Computed values

crystal & space group & theory & result \\
\hline
KMnBi & P4/nmm & r²SCAN & mean spins with what they induce (Mn) 4.74 μB \\
Au$_3$SbSn$_2$ & No. 15 & r²SCAN & wavelength (dip in reflectance) 390 nm; reflectance (dip in reflectance) 49 % \\
Ba$_2$N$_2$Te & No. 12 & r2SCAN+rVV10 shifted to the HSE06 gap & refractive index at 589 nm (along b) 2.69; refractive index at 589 nm (nearly perpendicular to the bc plane) 2.68; refractive index at 589 nm (at 4° from c) 2.61 \\
AgAu$_2$Sc & No. 59 & r²SCAN & elastic constant (C11) 198 GPa; elastic constant (C12) 92.5 GPa; elastic constant (C13) 81.3 GPa; elastic constant (C22) 130 GPa; elastic constant (C23) 111 GPa; elastic constant (C33) 201 GPa \\